Computed values

| Crystal | Symmetry | Functional | Result | measured |
|---|---|---|---|---|
| La3GdO | Pm-3m | r2SCAN+rVV10 | E$_{form}$ -1.26 eV/atom | - |
| F$_{6}$K$_{4}$Mn | R$\bar{3}$c | r2SCAN+U | Bader partial charge averaged over K sites 0.88 e; Bader partial charge averaged over Mn sites 1.60 e; Bader partial charge averaged over F sites -0.86 e | - |
| CoFe | C2/m | r2SCAN | spontaneous magnetization 2.40 T; spin polarization at E$_{F}$ -46 % | CoFe (bcc, Im-3m): saturation magnetisation 2.45 T (300 K) |
| Ca$_{3}$Sn$_{4}$Sr$_{2}$ | P2$_{1}$/c | r2SCAN | E$_{form}$ -0.77 eV/atom | - |
| Na3TmSi2O7 | P63 | r2SCAN | Bader volume averaged over Na sites 9.1 Å3; Bader volume averaged over Tm sites 12.5 Å3; Bader volume averaged over Si sites 2.8 Å3; Bader volume averaged over O sites 17.7 Å3 | - |
| PtTe$_{6}$V$_{2}$ | C2/m | HSE06 | calculated electronic band gap 0.00 eV | - |
| HgNa$_{2}$Pb | Cmcm | r2SCAN | elastic modulus c$_{44}$ 10.9 GPa; elastic modulus c$_{55}$ 10.1 GPa; elastic modulus c$_{66}$ 9.5 GPa | - |
| Ga$_{3}$MgPt$_{3}$ | R$\bar{3}$ | r2SCAN | EFG tensor eigenvalue V$_{zz}$ for Mg 0.99 ×10²¹ V/m²; EFG asymmetry parameter η at the Mg site 0.00; magnitude of e²qQ/h at the Mg site 4.76 MHz; highest ν$_{NQR}$(Mg) 1.43 MHz; EFG tensor eigenvalue V$_{zz}$ for Ga 7.84 ×10²¹ V/m²; EFG asymmetry parameter η at the Ga site 0.54 | - |
| K4NaCu3F12 | Im-3m | r2SCAN | Bader volume averaged over K sites 17.9 Å3; Bader volume averaged over Na sites 7.2 Å3; Bader volume averaged over Cu sites 7.9 Å3; Bader volume averaged over F sites 13.6 Å3 | - |
| H$_{2}$MnTe$_{2}$ | C2/m | r2SCAN+rVV10 | spontaneous magnetization 0.32 T; spin polarization at E$_{F}$ 76 % | - |
| Y2AlCrO6 | P21/c | r2SCAN+U | logarithmic volume derivative of the magnetic moment 0.15; bulk modulus under hydrostatic loading 210 GPa | - |
| LaMg$_{2}$P$_{2}$ | P$\bar{3}$m1 | r2SCAN | Bader partial charge averaged over La sites 1.52 e; Bader partial charge averaged over Mg sites 1.60 e; Bader partial charge averaged over P sites -2.36 e | - |